| Formula | Space group | System | Theory | Remark | Result |
|---|---|---|---|---|---|
| a-InGaO (In:Ga = 1:1) | - | In atom (neighbours O at 2.08, 2.13, 2.13, 2.17 and 2.26 Å; nearest metal Ga at 3.02 Å; 2.52 Å from the defect) at an O vacancy (charge +1; the missing O was bonded to 3 In and 1 Ga; nearest metals In at 2.1 Å, In at 2.2 Å, In at 2.5 Å, Ga at 3.2 Å and Ga at 3.2 Å) | DFT (r2SCAN) | a learned potential made the glass; this form is never the stable one in HSE06 | s contribution to the local spin moment in the PAW sphere 0.010 electrons; p spin population ρp inside the atom's PAW sphere 0.004 electrons; local d spin magnetization in the PAW sphere 0.004 electrons |
| rearranged form of bare C54-TiSi2(001), after adsorbing 11.5 H per nm² | - | reaction 1/2 H2(g) → H(surface), cell area 1.57 nm² | RPBE//r2SCAN+rVV10 | not checked against measurements; a rebuilt layer, which a real surface needn't reach | ΔEr averaged over coverage from 0 to this value -0.01 eV; avg. reaction energy, initial coverage 7.7 nm⁻², final coverage as stated 0.05 eV |
| tetragonal (P4mm) BaTiO3(001) sandwiched between short-circuited Ag(001) electrodes | - | 16 cation planes from TiO2 at the bottom to BaO at the top, Ag (fcc) strained to the film's in-plane cell, sharp-interface monodomain model, P directed bottom to top after flipping spontaneously | r2SCAN+rVV10 | the same calculation in HSE06 missed its lab check; carriers spilled into the film in r2SCAN+rVV10, so barriers and fields reflect a pinned band edge, not the interface | electron barrier height for polarization directed away from the interface -0.10 eV; n-type SBH (polarization into the interface) -0.08 eV; φBp at the interface where P points from the electrode into the film 2.33 eV; p-type Schottky barrier with polarisation pointing towards the interface 2.30 eV |
| the reaction CH2CHC* → CHCHC* + H* on Si-terminated hexagonal MoSi2(10-11) | - | - | rev-vdW-DF2 | - | length of the breaking C-H bond in the transition state 1.47 Å; TS imaginary mode frequency with a frozen slab (absolute value) 875 cm⁻¹; net adsorbate charge at the transition state from Bader analysis -2.33 e; ΔZPE‡ (forward) -0.15 eV |
| amorphous InGaZnO4 | - | O atom (bonded to 2 In and 2 Ga; 3.23 Å from the defect) at an O vacancy (charge +2; the missing O was bonded to 2 In, 1 Ga and 1 Zn; nearest metals Ga at 2.2 Å, Zn at 2.4 Å, In at 2.4 Å, In at 3.0 Å and Zn at 3.4 Å) | LAK on r2SCAN geometries | such values missed their lab check; a learned potential made the glass | ¹⁷O quadrupolar coupling constant C_Q 2.83 MHz |
| single Ru adatom on the Mo(211) surface | - | - | r2SCAN+rVV10 | the program warned about an electronic state; the slab's magnetism may be an artefact | shortest adatom–Mo bond length at the global-minimum site 2.39 Å; adatom z coordinate at its ground-state site, with the clean surface's topmost atom at z = 0 1.07 Å; net atomic charge from Bader analysis at the most stable site -0.71 e; magnitude of the adatom's Hirshfeld magnetic moment (spin only) at the lowest-energy site 0.05 Bohr magnetons |
| Si2ON2 | Cmc21 | interstitial Au | DD-RSH-CAM | - | nearest-neighbour Au–N distance, charge state +3 2.24 Å; nearest-neighbour Au–N distance, charge state +2 2.25 Å; nearest-neighbour Au–O distance, charge state +1 2.36 Å; nearest-neighbour Au–O distance, charge state 0 2.55 Å; nearest-neighbour Au–Si distance, charge state -1 2.44 Å |
| (0001) surface of β-Si3N4 covered by 6.0 NH2 and 6.0 NH per nm² | - | reaction N-Hf(NH2)(NEtMe)2* + NH3 → N-Hf(NH2)2(NEtMe)* + HNEtMe (co-reactant's ligand exchange; following N-H* + Hf(NEtMe)4 → N-Hf(NEtMe)3* + HNEtMe and then N-Hf(NEtMe)3* + NH3 → N-Hf(NH2)(NEtMe)2* + HNEtMe; the grafted Hf is bonded to one NH and one NH2 of the surface), surface supercell of 1.50 nm² | transition-state theory on RPBE//r2SCAN+rVV10 | r2SCAN+rVV10 missed its lab check on barriers; the products lie above the transition state | log10 r (r in s⁻¹ per free site), from the gas phase at 1 Torr and 100 °C -3.1; log10 r (r in s⁻¹ per free site), from the gas phase at 1 Torr and 200 °C -2.0; log10 r (r in s⁻¹ per free site), from the gas phase at 1 Torr and 300 °C -1.3; log10 r (r in s⁻¹ per free site), from the gas phase at 1 Torr and 400 °C -0.7 |
| the gas-phase reaction SeH(SiMe3) → SeH + SiMe3 | - | - | a collision-limit estimate on r2SCAN-D4//PBE0-D3(BJ) | not checked against measurements | upper bound on log10(k∞/s⁻¹) at 200 °C -19.4; upper bound on log10(k∞/s⁻¹) at 300 °C -13.0; upper bound on log10(k∞/s⁻¹) at 400 °C -8.6 |
| amorphous SiO2 film surface with an areal OH density of 4.1/nm² | - | MoCl5 adsorbed on a full inhibitor layer of bis(dimethylamino)dimethylsilane (bound by SiMe2(NMe2)2 + H* → SiC4H12N* + C2H7N; 2.1 per nm²), less one molecule per cell,, supercell area of 1.45 nm² | r2SCAN+rVV10 | a better pose may have been missed; one patch of a glass that a learned potential made; the reference layer relaxed to a lower form; the slab has a lower form | shortest Mo–N distance between the molecule and an inhibitor (Mo in the molecule, N in the inhibitor) 2.46 Å; Δz of the precursor's Mo from the undisturbed layer's top heavy atom, positive above it 1.6 Å; net Bader charge on the adsorbed molecule -0.17 e |
| isolated system of one neutral beryllium atom and one neutral phosphorus atom | - | lowest potential curve found, separated-atom asymptote set to zero | scalar-relativistic CCSD(T) | not checked against measurements | pair potential V(r) at r = 0.3 Å 700.1 eV; pair potential V(r) at r = 0.35 Å 499.1 eV; pair potential V(r) at r = 0.4 Å 360.5 eV; pair potential V(r) at r = 0.45 Å 264.2 eV; pair potential V(r) at r = 0.5 Å 196.6 eV; pair potential V(r) at r = 0.6 Å 114.6 eV |
| polar o-HfO2 with 9.38% of the cations replaced by Ce | - | stress-free, one Hf29Ce3O64 SQS, monodomain, 1 = long axis, 3 = polarization direction with fluorite as the nonpolar reference | DFT (r2SCAN) | not checked against measurements | elastic constant C44 91 GPa; elastic constant C55 83 GPa; elastic constant C66 123 GPa |
| gas-phase reaction TaEtF4 → TaF4 + Et | - | - | a collision-limit estimate on r2SCAN-D4//PBE0-D3(BJ) | not checked against measurements | upper bound on log10(k∞/s⁻¹) at 200 °C -9.1; upper bound on log10(k∞/s⁻¹) at 300 °C -4.1; upper bound on log10(k∞/s⁻¹) at 400 °C -0.7 |
| the gas-phase dissociative electron attachment e⁻ + TiF2 → TiF + F⁻ | - | - | CCSD(T)//ωB97X-D3(BJ) | not checked against measurements | thermochemical threshold at 0 K 3.24 eV |
| Si(001)-(2×1)-H surface | - | reaction SiH4(g) + H* → SiH3* + H2(g) (exchange with a surface group; the two bonds swap partners) at a surface Ge atom next to Ge, surface supercell of 2.36 nm² | ωB97M-V//r2SCAN+rVV10 with a CCSD(T) cluster correction | not checked against measurements | Ea (relative to the adsorbed state) 2.74 eV; saddle-point energy relative to the separated reactants 2.48 eV; ΔE‡_rev (adsorbed products) 2.79 eV; maximum uphill energy along the full pathway through desorption, from any state to any later one 2.74 eV |
| a-GaZnO (Ga:Zn = 1:2) | - | Ga atom (with a share of the trapped electrons; neighbours O at 1.90, 2.01 and 2.06 Å; nearest metal Zn at 2.57 Å; 1.47 Å from the defect) at an O vacancy (charge 0; the missing O was bonded to 1 Ga and 2 Zn; nearest metals Ga at 1.5 Å, Zn at 1.6 Å, Zn at 2.0 Å, Ga at 3.1 Å and Zn at 3.6 Å) | HSE06 on r2SCAN geometries | such values missed their lab check; a learned potential made the glass | ⁷¹Ga quadrupolar coupling constant C_Q -30.8 MHz; quadrupolar asymmetry parameter ηQ 0.10 |
| tetragonal (P42/nmc) ZrO2 co-doped with 3.12 at.% Y and 3.12 at.% Ta (cation basis) | - | no applied stress, one SQS realization with cell contents Zr30YTaO64 | hybrid DFT (HSE06) | not checked against measurements | shortest pseudocubic lattice parameter 5.078 Å; pseudocubic lattice parameter bpc, with apc ≤ bpc ≤ cpc 5.082 Å; longest cell edge in the pseudocubic setting 5.210 Å |
| free-standing Hf0.5Zr0.5O2 slab (parent phase: monoclinic P21/c, orientation: (110), cation layers: 12) | - | plane-by-plane Hf/Zr ordering, uncovered surfaces | LDA on r2SCAN+rVV10 geometries | not checked against measurements | E_surf (mean of both faces) 1.6 J m-2; energy with respect to the bulk monoclinic (P21/c) phase 326.6 meV per cation; total energy of the corresponding bulk phase relative to the bulk m-phase (P21/c) 0.3 meV per cation; absolute vacuum-level difference between the two surfaces 0.08 eV |
| amorphous In2O3 | - | In atom (bonded to 6 O; 3.93 Å from the defect) at an O vacancy holding two H (charge 0; as two H on metals; the missing O was bonded to 4 In; nearest metals In at 2.0 Å, In at 2.1 Å, In at 2.9 Å, In at 3.2 Å and In at 3.6 Å) | HSE06 on r2SCAN geometries | such values missed their lab check, which had only other elements; a learned potential made the glass; the structure isn't a minimum in HSE06 | ¹¹⁵In quadrupole coupling C_Q (eQV_zz/h) -195 MHz |
| gaseous InF2Cl | - | name: chlorodifluoroindium | ωB97M-V//ωB97X-D3(BJ) | not checked against measurements | vertical ionization energy 12.54 eV; adiabatic ionisation potential (AIP) 11.73 eV; vertical electron affinity (VEA) 1.23 eV; EA_ad 2.44 eV; vertical detachment energy of the anion 3.52 eV |
| reactant complex of the gas-phase abstraction CuI + SiH3 → Cu + SiH3I | - | multiplicity = 2 | ωB97M-V//ωB97X-D3(BJ) | not checked against measurements | enthalpy at 298 K with respect to the infinitely separated reactants -109.3 kJ/mol |
| surface reaction Me-amd(ads) + CH3OH(ads) → HMe-amd(ads) + CH3O(ads) on Ru(0001) | - | HMe-amd: N,N'-dimethylacetamidine, Me-amd: N,N'-dimethylacetamidinate | harmonic transition-state theory on rev-vdW-DF2 | this method missed its lab check on barriers | base-10 logarithm of the per-site forward rate constant in s⁻¹ at 200 °C and unit coverages 11.2; base-10 logarithm of the per-site forward rate constant in s⁻¹ at 300 °C and unit coverages 11.2; base-10 logarithm of the per-site forward rate constant in s⁻¹ at 400 °C and unit coverages 11.1; log10 of the reverse rate constant in s⁻¹ at 300 °C, per site at unit coverages 10.3 |
| gas-phase reaction InBr3(OMe2) → InBr3 + Me2O | - | - | PBE0-D3(BJ) | this method missed its lab check | bond dissociation enthalpy at 298 K 84.1 kJ/mol; entropy change of the reaction at 298 K and 1 bar 148 J/(mol K) |
| gas-phase reaction Hf(NEt2)(OMe)3 → Hf(NHEt)(OMe)3 + C2H4 | - | - | transition-state theory on ωB97M(2)//PBE0-D3(BJ) | not checked against measurements | log10 of the high-pressure-limit unimolecular rate constant k∞ in s⁻¹ at 200 °C -17.6; log10 of the high-pressure-limit unimolecular rate constant k∞ in s⁻¹ at 300 °C -12.2; log10 of the high-pressure-limit unimolecular rate constant k∞ in s⁻¹ at 400 °C -8.4 |
| gaseous SCl2 | - | - | PBE0-D3(BJ) | - | S-Cl bond distance, center to ligand 2.009 Å; IAO net atomic charge on the central sulfur atom 0.25 e; atoms-in-molecules (AIM) charge of the central S atom 0.46 e |
| bare m-HfO2(-111) surface | - | etch step SF4(g) → F (on 1 Hf) + SF3 (on 2 Hf and 1 O) (SF4 breaking its S-F bond), cell area 1.31 nm² | RPBE//r2SCAN+rVV10 | not checked against measurements | energy of reaction, separated reactants to product -1.43 eV |
| gas-phase dissociative ionization e⁻ + ZrMeF2 → ZrF2 + CH3⁺ + 2 e⁻ | - | - | CCSD(T)//ωB97X-D3(BJ) | not checked against measurements; a ground state's spin is unsure | thermochemical threshold at 0 K 13.03 eV |
| Al(CH3)(ads) on Ir(211) | - | A = 1.09 nm² | rev-vdW-DF2 | not checked against measurements | E_f per adsorbate at 0.9 nm⁻² (average, referenced to Al(s), CH4(g) and H2(g)) -2.30 eV; E_f per adsorbate at 2.7 nm⁻² (average, referenced to Al(s), CH4(g) and H2(g)) -2.31 eV; E_f per adsorbate at 3.7 nm⁻² (average, referenced to Al(s), CH4(g) and H2(g)) -2.23 eV; E_f per adsorbate at 5.5 nm⁻² (average, referenced to Al(s), CH4(g) and H2(g)) -1.96 eV; E_f per adsorbate at 6.4 nm⁻² (average, referenced to Al(s), CH4(g) and H2(g)) -1.89 eV; E_f per adsorbate at 8.2 nm⁻² (average, referenced to Al(s), CH4(g) and H2(g)) -1.75 eV |
| RuSi(110) (CsCl type, Ru/Si-terminated): cyclo[CH(SiI3)CHCHCHCH]* → cyclo[CH(SiI2)CHCHCHCH]* + I* | - | - | harmonic transition-state theory on r2SCAN+rVV10//rev-vdW-DF2 | the same calculation in rev-vdW-DF2 missed its lab check on barriers | lg(k_fwd/s⁻¹) at 200 °C 10.5; lg(k_fwd/s⁻¹) at 300 °C 10.9; lg(k_fwd/s⁻¹) at 400 °C 11.1; log10 of the reverse rate constant in s⁻¹ at 300 °C, per site at unit coverages -7.6; log10 of the reactive sticking coefficient at 300 °C 0.0 |
| SnS2 (top)/HfS2 (bottom) bilayer with antiparallel alignment and AbC AcB stacking | - | stacking sequence read from the bottom up, capital letters denote anions, lattice-matched by strain | DFT-LDA | not checked against measurements | van der Waals gap (distance between facing atomic planes) 2.811 Å; change in electrostatic potential from the bottom vacuum to the top vacuum 28.5 mV; ω_shear (rigid layers) 18.8 cm⁻¹; rigid-layer breathing mode frequency 35.5 cm⁻¹ |
| gas-phase dissociative electron attachment e⁻ + TaEtCl2 → TaCl2 + C2H5⁻ | - | - | ωB97M-V//ωB97X-D3(BJ) | not checked against measurements; a ground state's spin is unsure | thermochemical threshold at 0 K 3.16 eV |
| polycrystalline C11b WSi2 interconnect line with no liner | - | trench aspect ratio (depth:width) of 2, 295 K, walls fully diffuse, grain size = linewidth | r2SCAN + a Boltzmann-Landauer line model | not checked against measurements; some of the line model's inputs missed their lab checks; the grain boundaries' resistance may depend on the cell; the grain boundaries' resistance may not be converged; another form of a grain boundary would change it | R/L at 8 nm trench width 22500 Ω/μm; R/L at 10 nm trench width 11600 Ω/μm; R/L at 15 nm trench width 3530 Ω/μm; R/L at 20 nm trench width 1520 Ω/μm; R/L at 50 nm trench width 110 Ω/μm |